First-principles data

Mg₃Zn₄Te₇ (space group R3m) by DFT-r2SCAN → volume 30.7 Å³ per atom
IrPtSn4 (space group P4/mmm) by HISS+SOC → volume 21.4 Å³ per atom
ordered ScAl₀.₂₅Ga₀.₇₅ (space group Cm), under 10 GPa pressure by DFT-r2SCAN → volume 17.7 Å³ per atom
AuAlF₆ (space group R3̄) by DFT-PBEsol → volume 12.4 Å³ per atom
NiSi2P3 (space group Imm2), +1% uniaxial strain along [100] by DFT-PBEsol → volume 17.1 Å³ per atom
Mg₂RuPtCu₄ (space group I4/mmm) by DFT-r2SCAN → volume 13.5 Å³ per atom
Rb2LiYF6 (space group Fm-3m) by DFT-PBEsol → volume 15.4 Å³ per atom
La₂Rh₃Ge (space group R3̄m) by DFT-r2SCAN → volume 19.0 Å³ per atom
VNi₂Al₃ (space group P4/mmm) by rVV10 → volume 12.9 Å³ per atom
Ga₂AlBAs₄ (space group R3m) by GFN1-xTB (tight binding) → volume 20.7 Å³ per atom
RbAgSi₂ (space group P4/mmm) by r2SCAN+D3(BJ) → volume 45.0 Å³ per atom
Li₂BaCaSb₂ (space group P3̄m1) by HSEsol+SOC → volume 27.1 Å³ per atom